Crystal & Symmetry & Theory & CIELAB lightness & CIE a* & CIELAB b* (+ yellow, − blue) & C* (CIELAB color) \\
\hline
LaMg2PtSn & I4mm, no. 107 & r²SCAN & 80 & 5 & 2 & 5 \\
TiTa3W4 & Immm, no. 71 & r²SCAN & 78 & 1 & 2 & 2 \\
Ca2BiAs2 & P4/mbm, no. 127 & r2SCAN+rVV10 & 74 & 0.00 & -4 & 4 \\
ZrMoC2 & R-3m, no. 166 & r²SCAN & 76 & -3 & 6 & 7 \\